Calculated properties

MgCdTe2 (space group P-4m2) was studied in LMBJ, where its electron effective mass m* equals 0.20 m0.